First-principles data

[GGA-PBE] hexagonal ordered W0.25Mo0.75S2 (P-6m2), +2% (0001) biaxial strain: electron band mass = 0.61 m0